Within vdW-DF3-opt1, the (11-20) facet of La3N2S (P-3m1) (t_film = 5.7 Å) is found to have an electron work function of 2.52 eV.
The (101) surface of RhNi2Zn3 (P4/mmm) (8.3 Å film) was studied in PBEsol, where its electron work function equals 4.48 eV.
The (100) facet of uranium nitride chloride (UNCl) (P4/nmm) (t_film = 15.3 Å) was studied in PBEsol (remark: doubtful), where its electron work function equals 3.09 eV.
The (110) surface of TiNi2Cu (P4/mmm) (4.3 Å film) was studied in PBEsol, where its electron work function equals 4.57 eV.